Simulation summary

Th2MnCoC2H2 (space group P42/mnm); r²SCAN; energy relative to competing phases: 107 meV atom⁻¹; N(EF): 0.25 per eV per atom
BeBH4 (space group C2/m); r²SCAN; compression modulus: 13 GPa
Sc3Zr3NiSb2 (space group P-62m); GGA-PBEsol; density ρ: 6.26 g/cm3; energy relative to competing phases: 47 meV atom⁻¹; N(EF): 1.16 per eV per atom
Sc2MnCo3 (space group P63/mmc); r2SCAN+rVV10; compression modulus: 125 GPa
Mg5Ni2O8 (space group I4/mmm); r2SCAN+U; net spin moment: 0.2 μB per atom
Ir2Au3 (space group Pmmn); r²SCAN; E_f: 0.0 eV/atom
cupric oxide (space group Cc); r2SCAN+U; magnetization allowing for noncollinear spins: 0.00 T; m_net per magnetic atom (spins free to rotate): 0.00 μ_B
SrSc2IrO6 (space group Pmc21); r²SCAN; net spin moment: 0.0 μB per atom
CoPd2ZrO6 (space group P-1); r2SCAN+U; maximum local magnetic moment: 2.60 μ_B; lowest energy among non-FM spin configurations, referenced to FM: -6 meV per magnetic atom
CoZn2In (space group P21); r²SCAN; density ρ: 7.82 g/cm3; energy relative to competing phases: 44 meV atom⁻¹; cohesive energy: 2.53 eV/atom; N(EF): 0.35 per eV per atom
MnAl2Sn (space group P4/nmm); r²SCAN; maximum local magnetic moment: 3.14 μ_B; volume magnetization μ0M: 0.00 T; spin polarization ratio at the Fermi energy (absolute value): 0.00 %; lowest energy among non-FM spin configurations, referenced to FM: -66 meV per magnetic atom
SnNb2O7 (space group C2/c); r²SCAN; net spin moment: 0.0 μB per atom
Sr3MnO5 (space group Immm); r2SCAN+U; mean atomic volume: 14 Å^3/atom
MgCo2MnO4 (space group Pm); r2SCAN+U; net spin moment: 0.1 μB per atom
MgNiZrO4 (space group P4122); r2SCAN+U; mean atomic volume: 12 Å^3/atom
BiRu2O6 (space group P-31m); r²SCAN; mean atomic volume: 13 Å^3/atom
ZnGa2S4 (space group Fd-3m), (111) surface; r²SCAN; VBM depth below vacuum: 6.0 eV
Cu3WO5 (space group Pmmm); r2SCAN+U; mean atomic volume: 12 Å^3/atom
HoIr2 (space group Fd-3m); r2SCAN, quasi-harmonic to first order; r2SCAN-calculated average linear thermal expansivity at T = 300 K: 7.8 ppm/K; mean αL (r²SCAN, 300–1000 K): 8.1 ppm/K; mode-averaged Grüneisen parameter at 300 K calculated with the r²SCAN functional: 2.20; isochoric temperature derivative of pressure at 300 K from r2SCAN: 5.09 MPa/K
FeNiSb (space group F-43m); r²SCAN; net spin moment: 0.0 μB per atom; vs experimental value: saturation moment per atom 0.787 μB (C1_b half-Heusler)
MgMn2MoO6 (space group Pna21); r2SCAN+U; mean atomic volume: 11 Å^3/atom
LiCuVF7 (space group C2/c); r2SCAN+U (remark: the magnetic order is undecided); maximum local magnetic moment: 0.78 μ_B; volume magnetization μ0M: 0.09 T; lowest energy among non-FM spin configurations, referenced to FM: -9 meV per magnetic atom
Hf2VN4 (space group R3m); r²SCAN; mean atomic volume: 12 Å^3/atom
Mn4Cu3Ga (space group P4/mmm); r²SCAN; maximum local magnetic moment: 3.80 μ_B; volume magnetization μ0M: 0.00 T; spin polarization ratio at the Fermi energy (absolute value): 0.00 %; lowest energy among non-FM spin configurations, referenced to FM: -32 meV per magnetic atom
NbAsO3 (space group Immm); r2SCAN+rVV10; density ρ: 6.11 g/cm3; energy relative to competing phases: 196 meV atom⁻¹; cohesive energy: 5.75 eV/atom; N(EF): 0.05 per eV per atom
Au4Bi2S (space group P21/m); r2SCAN+rVV10; E_f: 0.0 eV/atom
Co2MnO5(OH) (space group Pmn21); HSE; calculated E_gap: 0.5 eV
Li6LaAs3 (space group P2/c); r²SCAN; density ρ: 3.71 g/cm3; cohesive energy: 3.18 eV/atom
aluminum antimonide(100) slab; r2SCAN+rVV10; γ_surf: 1.0 J m-2
TiMnGe (space group P-62m); GGA-PBEsol; E_f: -0.5 eV/atom
Ti4Mo2Mn7 (space group R-3m); GGA-PBEsol; net spin moment: 0.0 μB per atom
D023 zirconium trialuminide (space group I4/mmm); derived from the RPA on formation and cohesion (on r2SCAN's orbitals); heat released on formation per unit weight in the random phase approximation: 1.165 kJ/g